{"compound": "GdY3Ti4O12", "space_group": "Pm", "method": "SevenNet-0 (machine-learned potential)", "remark": "not the ground state", "formation enthalpy [eV atom⁻¹]": -3.2}
{"compound": "HfMo2Se4Te2", "space_group": "Cm", "method": "r²SCAN+rVV10", "mean atomic volume [Å³/atom]": 24}